When the band of the Mo-O stretch of O bonded to Mo (one mode per cell) at the reacting site after the step MoO2Cl2 → MoO2Cl* + Cl* on bare (10-10) surface of GaN (1.0 nm² surface cell) is calculated with rev-vdW-DF2 (remark: the product may have lower forms), the harmonic wavenumber is 1003 cm-1.

We ran r2SCAN on Br trapped at a vacancy of Al in Ni3Al [Pm-3m] (Br next to 12 Ni, including the vacancy's formation, Br taken from Br2 gas, removed Al referred to the pure element) (remark: not checked against measurements; run without spin, though r2SCAN would give the crystal moments) and found that its solution energy (without zero-point energy) is 4.33 eV and its solution energy (with zero-point energy) is 4.33 eV.